InAlAsBi (R3m)
functional: PBE0
remark: doubtful: the run may have ended in a false, metastable or unconverged electronic or spin state
calculated smallest direct gap: 0.395 eV

rock-salt ScN (Fm-3m)
functional: HSE06 hybrid DFT
calculated smallest direct gap: 2.012 eV
experimental value: smallest direct gap 2.1 eV (rock-salt)

SnGeN2 (Ima2), -2.25% biaxial strain in the (001) plane, other dimensions held
functional: DFT (PBEsol)
calculated smallest direct gap: 1.327 eV

Li4C2PN3 (Amm2, orthorhombic), uniaxial [001] strain of +1.2%
functional: DFT (PBEsol)
calculated smallest direct gap: 2.158 eV